Computed values

HfZrO4 [Cmmm], Cr on Zr's site by r2SCAN → unpaired electron number in the q = +2 state 0.0, unpaired electron number in the q = +1 state 1, unpaired electron number in the q = 0 state 2, unpaired electron number in the q = -1 state 3, unpaired electron number in the q = -2 state 4, local magnetic moment on the Cr atom in charge state +1, within its PAW sphere 1.18 μ_B
zircon (O4SiZr), point defect Ba_{Si} by r2SCAN → unpaired electron number in the q = +3 state 1, unpaired electron number in the q = +1 state 1, unpaired electron number in the q = 0 state 0.0, unpaired electron number in the q = -1 state 1, unpaired electron number in the q = -2 state 0.0, local magnetic moment on the Ba atom in charge state +3, within its PAW sphere 0.00 μ_B